With HSE06, we obtain for a monovacancy in diamond cubic Si (charge -1, spin 1/2, about C2v symmetry, nucleus: Si with 4 Si at 2.36 to 2.40 Å, 2.4 Å from the atom with the most spin, mean of 2 alike) (remark: not the lowest state that a search found; the ground state is unsure; the isotropic part lacks core polarization) a ²⁹Si isotropic hyperfine coupling constant of -40.4 MHz and a ²⁹Si anisotropic HFCC A$_{aniso}$ (A∥ = A$_{iso}$ + 2A_aniso) of -5.68 MHz.